Relaxed structures from a DFT study of the gas-phase ligand exchange ReF6 + Zn(C2H5)2 → Re(C2H5)F5 + Zn(C2H5)F

They can include metastable forms and fragments. Learned potentials proposed many of the starting structures.

The products' complex (4 C, 6 F, 10 H, 1 Re and 1 Zn atoms, doublet), relaxed in ωB97X-D3(BJ):
22
pbc="F F F"
Re 1.379 -0.058 0.349
F -0.054 -0.025 -1.091
F 2.357 1.078 -0.75
F -0.292 -0.526 1.219
F 2.567 0.43 1.674
F 0.408 1.67 0.583
F 1.783 -1.697 1.145
Zn -1.453 0.946 0.055
C 2.07 -1.292 -1.256
H 1.855 -0.729 -2.169
H 1.43 -2.182 -1.191
C 3.548 -1.595 -1.093
H 3.757 -2.18 -0.186
H 4.154 -0.677 -1.08
H 3.875 -2.19 -1.963
C -3.335 1.446 0.076
H -3.398 2.53 -0.119
H -3.824 0.953 -0.78
C -4.06 1.094 1.384
H -5.122 1.393 1.35
H -4.034 0.012 1.59
H -3.61 1.6 2.253

The reactants' complex (4 C, 6 F, 10 H, 1 Re and 1 Zn atoms, doublet), relaxed in ωB97X-D3(BJ):
22
pbc="F F F"
Re 0.027 -0.728 2.406
F 1.33 0.45 2.809
F -0.874 -0.264 3.943
F -0.863 0.605 1.484
F 0.934 -1.194 0.862
F -1.273 -1.899 1.981
F 0.917 -2.052 3.326
Zn -0.043 0.405 -1.303
C 1.449 1.649 -1.06
H 1.8 1.976 -2.056
H 2.296 1.085 -0.627
C 1.148 2.881 -0.191
H 0.332 3.492 -0.613
H 0.835 2.602 0.829
H 2.025 3.544 -0.086
C -1.529 -0.839 -1.574
H -2.091 -0.528 -2.473
H -2.241 -0.717 -0.736
C -1.128 -2.318 -1.703
H -0.454 -2.487 -2.56
H -2.001 -2.979 -1.847
H -0.595 -2.682 -0.808
